Simulation summary

| Crystal | Symmetry | Case | experimental value | Functional | Work function Φ [eV] |
|---|---|---|---|---|---|
| (101̄4) Al6 La2 Pt1 Si4 surface | R3̄m | Si-terminated, with LaAl₂ beneath | - | DFT-r2SCAN | 3.9 |
| (100) Pt1 Sn1 Te1 surface | P2₁3 | SnTe-terminated, with 2 Pt beneath | - | DFT-r2SCAN | 4.6 |
| (101̄1) La1 Mg9 Sr2 surface | R3̄m | terminated by a half-occupied layer of La, with Mg beneath | - | DFT-r2SCAN | 2.9 |
| (110) Cu2 Hg1 S1 Se3 Sn1 surface | Cm | terminated by a half-occupied layer of Se, with Cu beneath | - | DFT-r2SCAN | 5.6 |
| (100) Ge1 Pd1 Ti1 surface | Pnma | Ti-terminated, with Pd beneath | - | DFT-r2SCAN | 3.3 |
| MgIr4ZnGa2 | P4/mmm | (001) surface, ending in 2 Ir over ZnGa | - | DFT-r2SCAN | 4.8 |
| YB12 | Fm-3m | (100) surface, ending in 4 B over 4 B | YB12 (Fm-3m): work function = 4.59 eV (298 K) | DFT-r2SCAN | 5.1 |
| (101) In3 Rh4 Ti1 surface | I4/mmm | Rh-terminated, with In beneath | - | DFT-r2SCAN | 4.5 |